a-InGaZnO4 obtained at a quenching rate of 270 K ps⁻¹, 96 O atoms, defect-free, quenched sample 7 by HSE06 on r2SCAN geometries (remark: such values missed their lab check; a learned potential made the glass) -> mean size of the quadrupole coupling C_Q of ¹⁷O (over all) 3.92 MHz, mean size of the quadrupole coupling C_Q of ¹⁷O (over the 46 bonded to 3 metals) 5.14 MHz, mean size of the quadrupole coupling C_Q of ¹⁷O (over the 48 bonded to 4 metals) 2.83 MHz
dried a-SiO2 with strained, exposed Si atoms and 1.4 free OH groups per nm², surface Si atom (bonded to 5 O; 2.0 Å below the adsorbate-free surface's top heavy atom) beside intact adsorbed BF3, coverage 0.69 per nm² by r2SCAN on r2SCAN+rVV10 geometries (remark: one small patch, and a learned potential made the glass; the surface is metastable, as it has a lower form; at best metastable, as a reacted form is lower) -> Bader charge of Si (ground state) 3.21 e, Bader charge of Si (with the core hole, counting its charge) 3.28 e
an adlayer of PhEt on Ru(0001), 1.59 nm² cell, PhEt: ethylbenzene by optB88-vdW//rev-vdW-DF2 (remark: not checked against measurements) -> mean adsorption energy per adsorbate (negative if bound) (0.6 per nm²) -2.41 eV, mean adsorption energy per adsorbate (negative if bound) (1.3 per nm²) -2.29 eV, mean adsorption energy per adsorbate (negative if bound) (1.9 per nm²) -2.17 eV, mean adsorption energy per adsorbate (negative if bound) (2.5 per nm²) -1.93 eV